First-principles data

r2SCAN+D3(BJ) predicts that the alpha-quartz GeO₂(0001) surface (P3₂21, trigonal) (thickness t = 7.6 Å) (remark: doubtful: it includes the strain energy of another functional's geometry) has an E_surf of 1.1 J m⁻².